DFT results

With HSE06, we obtain for F(Se) in cristobalite-like germanium diselenide (space group I-42d, No. 122) (remark: a charge may not be stable; the host's gap may be too narrow; this method missed its lab check) a charge-state transition level (−/3−) referenced to the VBM of 2.36 eV and a charge-state transition level (−/3−) under the CBM of 0.08 eV.
Calculations on the reaction SiH4* → SiH3* + H* on Ni/Si-terminated NiSi(111) precovered with 0.6 iPr-dad per nm² (1.54 nm² cell, iPr-dad: 1,4-diisopropyl-1,4-diazabutadiene) with optB88-vdW//rev-vdW-DF2 (remark: the same calculation in rev-vdW-DF2 missed its lab check on clean surfaces' barriers; the clean surface's cell may differ in width; the clean surface's value is doubtful; it binds differently on the clean surface) yield a ΔEa,app (covered − clean), with gas-phase reference states of 0.06 eV.